DFT results

Task: estimate the GGA-PBEsol result for Pt2NiGa (space group P4/mmm).
Answer: elastic stiffness c13 188.3 GPa, elastic stiffness c33 291.3 GPa, elastic stiffness c44 101.6 GPa, highest spin moment of any atom 0.001 μ_B, ν<sub>H</sub> 0.331 and longitudinal sound velocity v<sub>l</sub> (polycrystalline) 4.684 km/s

Task: estimate the r2SCAN+D3(BJ) result for Ta<sub>8</sub>SeS<sub>3</sub> (space group I4mm) (P = 6 GPa).
Answer: relative change in volume ΔV/V<sub>0</sub> -5.120 %